Calculated properties

With RPBE ΔSCF on r²SCAN+rVV10 geometries, we obtain for a surface Ir atom (bonded to 9 Ir, and to C of the adsorbate; 1.1 Å below the adsorbate-free surface's top heavy atom) beside intact adsorbed CO on (111) surface of iridium with 25% of its fcc hollows occupied by oxygen in a 2×2 superstructure (areal coverage of 0.98 per square nanometer) an Ir 4f7/2 core-level binding energy relative to EF (calibrated against one experimental peak) of 60.93 eV and an Ir 4f7/2 CLS relative to the substrate component of 0.13 eV.